Computed values

Crystal, Symmetry, Method, Remark, Result
Hg2Sn2Se3Te, Amm2, rVV10, -, ΔHf -0.2 eV/atom
MnIr4Ge6, I-42m, DFT-HSE06, not the ground state, calculated energy band gap 0.0 eV
Nb11V, Cmmm, HSE12s, doubtful: it relaxed to a cell whose proportions differ from the given one's by over 8%, cell volume per atom 17 Å3/atom
IrHgSe4, P2/m, DFT-r2SCAN, doubtful: it includes the strain energy of another functional's geometry, ΔHf -0.2 eV/atom